First-principles data

| Formula | Space group | Functional | Remark | Result |
|---|---|---|---|---|
| monoclinic AgCLa₄ | C2/c | DFT (r2SCAN) | - | average volume of lanthanum atoms by Bader partitioning 31.0 Å3; average volume of silver atoms by Bader partitioning 38.0 Å3; average volume of carbon atoms by Bader partitioning 18.2 Å3 |
| tetragonal Ca₃Cl₂Cu₂O₄ | I4/mmm | r2SCAN+U | - | abs(C_Q) for O 6.13 MHz; frequency of the uppermost O NQR line 1.81 MHz; principal component of the electric field gradient at the chlorine site -0.40 ×10²¹ V/m²; EFG asymmetry parameter η at the Cl site 0.00; abs(C_Q) for Cl 0.795 MHz; frequency of the uppermost Cl NQR line 0.398 MHz |
| okayamalite (B₂Ca₂O₇Si) | - | hybrid DFT (HSE06) | - | computed min. direct gap 7.86 eV; computed electronic band gap E_g with SOC included 7.72 eV |
| orthorhombic GaRh₂Y₂ | Immm | DFT (r2SCAN) | - | principal component of the electric field gradient at the yttrium site -5.19 ×10²¹ V/m²; EFG asymmetry parameter η at the Y site 0.61; principal component of the electric field gradient at the rhodium site -14.0 ×10²¹ V/m²; EFG asymmetry parameter η at the Rh site 0.87; principal component of the electric field gradient at the gallium site 11.0 ×10²¹ V/m²; EFG asymmetry parameter η at the Ga site 0.61 |
| tetragonal AlIn₅ | I4/mcm | DFT (r2SCAN) | - | energy width ΔE of the hyperbolic window 0.00 eV; ⟨ε_2^inter⟩ (800–2500 nm) 89 |
| monoclinic AsP₄Y | P2₁/m | r2SCAN shifted to the HSE06 gap | - | refractive index at 5° from [001] at a wavelength of 589 nm 3.52; refractive index n along [010] at λ = 589 nm 3.94; refractive index at 589 nm for light polarized almost perpendicular to the bc plane 4.11 |
| CaPd2O4 | I41/a | DFT (r2SCAN) | metallic, and in good metals electrons carry most of the heat | Pugh's ratio B/G 3.08; v_l 4.98 km s⁻¹; S-wave velocity V_S 2.37 km s⁻¹; Debye sound velocity v_D 2.67 km s⁻¹; Debye temp. 346 K; amorphous limit of the lattice thermal conductivity 1.0 W/(m K) |
| tetragonal AgGe₃Ir₄La₂ | P-4m2 | DFT (r2SCAN) | - | computed energy band gap 0.00 eV |